Formula	Symmetry	Method	Remark	Formation energy [eV/atom]
AuIn4	Ccce	DFT (PBE)	doubtful: it includes the strain energy of another functional's geometry	-0.10
IrPd2NiGe2	P-4m2	SevenNet-l3i5 (machine-learned potential)	-	-0.39